DFT results

r2SCAN+rVV10 gives the point defect Ga_Bi in rhombohedral bismuth selenide in No. 166 a d_min(Ga–Se), q = 0 of 2.45 Å and an off-centre displacement of the Ga atom at charge 0 of 0.55 Å.